clean RuAl(110) surface with an adsorbed Co_5 cluster, most favorable lying-down configuration by DFT-PBEsol => min. d(Co–Co), intracluster 2.29 Å, nearest-neighbor distance to a surface Al atom 2.31 Å, sum of the Bader charges of the cluster atoms -0.80 e, net spin magnetisation of the cluster by Hirshfeld partitioning 9.3 Bohr magnetons, cluster adhesion energy referenced to the unrelaxed gas-phase cluster in its supported shape (positive means bound) 12.81 eV